DFT results

Within DFT (PBEsol), MoRu [Pmma, no. 51] is found to have a density of 11.41 g/cm³, a mean distance to the nearest neighbour of 2.672 Å, a lattice constant a of 4.369 Å, a lattice constant b of 2.779 Å, a lattice constant c of 4.724 Å and a mean distance from the Ru site to its 12 nearest neighbours of 2.730 Å.